DFT results

Within r2SCAN+rVV10, the reaction Zr(THF)2* + 4 F* → Zr vacancy + ZrF4(THF)2(g) at a top Zr atom (originally bonded to 6 F) on β-ZrF4(100) (1.54 nm² cell) (remark: not checked against measurements) is found to have an etch product desorption energy of 4.18 eV. Within HISS, a Si dangling bond (backed by two O and one Si) near the interface of SiO2 on Si(001) (model 2) (0.9 Å into the amorphous SiO2 from interface 1) (remark: one site in one model; one charge is only metastable; a nearby site is lower; a lower state of another sort isn't counted; the same calculation in HSE06 missed its lab check) is found to have a Fermi energy relative to the Si VBM at which charge states 0 and -1 are equally stable of 1.68 eV.